First-principles data

a search for surface states (r2SCAN) run on ordered Ba0.5Sr0.5Mg2Sb2 in P-3m1 finished: calculated electronic gap of the surface = 1.22 eV
a search for surface states (r2SCAN) run on KCuH2 in I-42d finished: calculated electronic gap of the surface = 2.05 eV